r2SCAN+rVV10 gives Fm-3m LuN(100) on P63/m AcBr3(11-20) a work of separation of 0.25 J/m², a shortest distance across of 2.88 Å and an interface dipole of 0.21 eV.

r2SCAN+rVV10 predicts that Nb(110) on Ta2B(101) (CuAl2 structure) has a work of separation of 4.52 J/m², a work of adhesion (at most twice the metal's surface energy) of 4.52 J/m², a contact angle of 35 degrees and a spacing of 1.94 Å.

r2SCAN+rVV10 predicts that the LaBO3(101)/Sr3GeO(010) interface has a work of separation of 1.25 J/m², a shortest distance across of 2.24 Å and an interface dipole of -0.14 eV.

r2SCAN+rVV10 predicts that the PrMg(100)/Cu(100) interface has a work of separation of 2.33 J/m², a shortest distance across of 2.78 Å and a contact potential of -1.99 eV.

r2SCAN+rVV10 predicts that the InSb(110)/KAuO2(011) interface has a work of separation of 0.53 J/m², a shortest distance across of 2.40 Å and an interface dipole of 1.07 eV.

r2SCAN+rVV10 gives the NbO(100)/NdOCl(001) interface (remark: this method failed a lab check: work of separation) a work of separation of 0.63 J/m².

r2SCAN+rVV10 gives the Rh2P(111)/CoSi2(111) interface a work of separation of 3.27 J/m², a shortest distance across of 2.54 Å and a contact potential of -0.58 eV.

r2SCAN+rVV10 predicts that I41/amd TiO2(112) on P4/nmm ThOS(001) has a work of separation of 1.45 J/m², a shortest distance across of 2.41 Å and an interface dipole of -0.12 eV.

r2SCAN+rVV10 gives the tetragonal HfO2(100)/cubic CdSe(110) interface a work of separation of 0.74 J/m², a shortest distance across of 2.23 Å and an interface dipole of -1.72 eV.

r2SCAN+rVV10 gives the cubic HfO2(110)/ScNiBi(110) interface a work of separation of 1.80 J/m², a shortest distance across of 2.06 Å and an interface dipole of -1.52 eV.

r2SCAN+rVV10 predicts that bilayer InSiS3 (remark: this method failed a lab check: work of separation) has a work of separation of 0.241 J/m².

r2SCAN+rVV10 predicts that the PrSF(001)/Li2S(111) interface has a work of separation of 0.36 J/m², a shortest distance across of 2.48 Å and an interface dipole of 0.67 eV.

r2SCAN+rVV10 gives Fm-3m MnS(100) on F-43m InAs(110) a work of separation of 0.38 J/m², a shortest distance across of 2.84 Å and an interface dipole of 0.20 eV.

r2SCAN+rVV10 predicts that Fm-3m LaMg3(110) on P42/nmc ZrO2(100) (remark: this method failed a lab check: work of separation) has a work of separation of 1.51 J/m².

r2SCAN+rVV10 predicts that the CsPbF3(100)/Te(10-10) interface has a work of separation of 0.20 J/m², a shortest distance across of 2.80 Å and an interface dipole of -0.67 eV.

r2SCAN+rVV10 predicts that F-43m TaRuSb(110) on P63/mmc BN(0001) has a work of separation of 0.48 J/m², a shortest distance across of 2.39 Å and an interface dipole of 0.79 eV.

r2SCAN+rVV10 gives Pm-3m Sc3InN(110) on Ibam SiSe2(010) (remark: this method failed a lab check: work of separation) a work of separation of 1.87 J/m².

r2SCAN+rVV10 predicts that the Sb2Te(0001)/K2SiF6(111) interface (remark: this method failed a lab check: work of separation) has a work of separation of 0.18 J/m².

r2SCAN+rVV10 gives P-3m1 Ta2C(0001) on Im-3m Nb(111) a work of separation of 4.22 J/m², a shortest distance across of 2.66 Å and a contact potential of 1.14 eV.

r2SCAN+rVV10 gives Au(001) on a MoO2(010) (tugarinovite type) substrate a work of separation of 0.57 J/m², a work of adhesion (at most twice the metal's surface energy) of 0.57 J/m², a contact angle of 126 degrees and a spacing of 2.32 Å.

r2SCAN+rVV10 gives the hexagonal BN(0001)/ScAuSn(110) interface a work of separation of 0.36 J/m², a shortest distance across of 3.14 Å and an interface dipole of -0.86 eV.

r2SCAN+rVV10 gives Pt(001) on La2SiO5(100) (X1 oxyorthosilicate structure) (remark: this method failed a lab check: a work of adhesion's change between two substrates) a work of separation of 1.23 J/m², a work of adhesion (at most twice the metal's surface energy) of 1.23 J/m² and a contact angle of 120 degrees.

r2SCAN+rVV10 gives I41/amd YSi2(001) on Pnma PrScO3(101) (remark: this method failed a lab check: work of separation) a work of separation of 1.67 J/m².

r2SCAN+rVV10 gives the GaSb(110)/ZnTe(110) interface a work of separation of 1.07 J/m², a shortest distance across of 2.59 Å and an interface dipole of -0.03 eV.